Calculated properties

formula  symmetry  system  method  remark  minimum Ge-Ge bond length in the core [angstrom]  maximum Ge–Ge bond length at the dislocation core [angstrom]
germanium (Ge)  Fd-3m  Frank partial at the edge of an interstitial-type faulted loop, Burgers vector 1/3⟨111⟩, line along ⟨110⟩, fault plane (111), core structure: 5/7 ring, with every atom fourfold, dipole array with cores 20 Å apart  r2SCAN  not checked against measurements; the cell has little or no gap, so it may not be converged  2.36  2.67